Calculations on AlBN2 [P-4m2, #115] ((110)-plane biaxial strain: +2%) with GW (G0W0@PBE) yield a calculated energy band gap of 4.36 eV. Measurements on ZrO2 (Fm-3m) find a band gap of 5.8 eV (cubic fluorite, indirect). Calculations on cubic ZrO2 with PW91 yield a calculated energy band gap of 3.33 eV. Calculations on Cu2InScO4 [P-31m] with hybrid DFT (HSE06) yield a calculated energy band gap of 2.53 eV. With hybrid DFT (HSE06), we obtain for Sr2TiPbO6 [Fm-3m] (on the lattice of Ba2TiPbO6) a calculated energy band gap of 2.86 eV. Calculations on In5PAs4 [Cm, #8] with PBEsol+D3(BJ) yield a calculated energy band gap of 0.00 eV. Calculations on Cs2Au2Br5I [Fmm2, #42] with PBE0 yield a calculated energy band gap of 1.69 eV. With DFT (r2SCAN), we obtain for a 2D sheet of SnBiSbSe4 a calculated energy band gap of 0.74 eV. Calculations on CsAgMgSe2 [P-4m2, #115] (in the CsKMgSe2 lattice) with HSE06@PBE yield a calculated energy band gap of 1.22 eV. With LAK, we obtain for In2GaN3 [Cm, #8] a calculated energy band gap of 0.66 eV. Calculations on CoNiCuSn [P21/m, #11] with DFT (PBE) yield a calculated energy band gap of 0.00 eV. With HSE06@PBE, we obtain for Al4P3As [Amm2, #38] a calculated energy band gap of 2.07 eV. Calculations on GeO [Pmn21, #31] with MS2 yield a calculated energy band gap of 1.25 eV. Calculations on Ti5MoN6 [C2/m] with DFT-LDA yield a calculated energy band gap of 0.00 eV. With DFT-LDA, we obtain for TiSiC2 [P3m1] (+3% biaxial strain in the (0001) plane, other dimensions held) a calculated energy band gap of 0.79 eV. When unstrained ZnS0.5Te0.5 (alloy) is measured, the band gap is 2.36 eV. Calculations on Zn2STe [P-4m2, #115] ((001)-plane biaxial strain: -2%) with GW (G0W0@PBE) yield a calculated energy band gap of 1.52 eV. With HSE03, we obtain for PbZrO2Se [P4/mmm, #123] a calculated energy band gap of 1.35 eV.